Calculated properties

With HSE06, we obtain for Ge substituting for Ga (site 1 of 3) in In3Ga3Al2Sb8 in Cm (1 in 9) a theoretical E_LUMO − E_HOMO of 0.000 eV.
Calculations on a neutral native arsenic interstitial (As_i) in half-Heusler ZnLiAs (48 atoms/cell) with HSE06 yield a theoretical E_LUMO − E_HOMO of 0.397 eV, a total magnetic moment per cell of 1 μ_B and a max. atomic spin moment ms of 0.185 μ_B.